DFT results

| Crystal | Case | Functional | Remark | Result |
|---|---|---|---|---|
| breakdown of Ti(HCl)(NH2)Cl3 already adsorbed on N/Ti-terminated TiN(100) into Ti(NH2)Cl3* and HCl* | - | rev-vdW-DF2 | this method missed its lab check; freeing the products takes more than this barrier; only an estimate, as no saddle converged; a reactant or product has no intact minimum | intrinsic activation energy of the surface step, from the adsorbed reactant 0.08 eV |
| conversion of the SiCl3OC(CH3)(CHC(CH3)(O)) adsorbate to acetylacetonate and SiCl3 adspecies at the Si-terminated (011) face of IrSi (Miller indices for a unit cell with b < a < c) | acac: acetylacetonate | r²SCAN+rVV10//rev-vdW-DF2 | the same calculation in rev-vdW-DF2 missed its lab check; a lower, chelated state may have been missed | intrinsic activation energy of the surface step, from the adsorbed reactant 1.77 eV |
| CH2CC(a) → CHCC(a) + H(a) on the Mo(321) facet | - | RPBE//rev-vdW-DF2 | - | intrinsic activation energy of the surface step, from the adsorbed reactant 0.57 eV |
| (CH3)2NNH2(a) → CH3N(CH2)NH2(a) + H(a) on the Ir(111) facet | - | r²SCAN+rVV10//rev-vdW-DF2 | the same calculation in rev-vdW-DF2 missed its lab check | intrinsic activation energy of the surface step, from the adsorbed reactant 0.77 eV; ETS relative to the gas-phase reactant -1.43 eV |
| the reaction CH3NCH2CH2N* → CH2NCH2CH2N* + H* on Al/Ni-terminated NiAl(110) | - | rev-vdW-DF2 | this method missed its lab check | intrinsic activation energy of the surface step, from the adsorbed reactant 1.12 eV |
| CH3C(C)CH3(a) → CH3C(C)CH2(a) + H(a) on the Ru(10-15) facet | - | RPBE//rev-vdW-DF2 | - | intrinsic activation energy of the surface step, from the adsorbed reactant 0.06 eV |
| dissociation of adsorbed CH3CH(CH3)NC(CH3)NC(CH2)CH3 into adsorbed CH3C(CH2)NC(CH3)NC(CH3)CH3 and an adsorbed H atom on Ni-terminated δ-Ni2Si(100) (axes b < a < c) | - | r²SCAN+rVV10//rev-vdW-DF2 | the same calculation in rev-vdW-DF2 missed its lab check | intrinsic activation energy of the surface step, from the adsorbed reactant 0.94 eV |
| the reaction CH2CCHCH* → CHCHCCH* + H* on Rh(111) | - | RPBE//rev-vdW-DF2 | - | intrinsic activation energy of the surface step, from the adsorbed reactant 0.59 eV |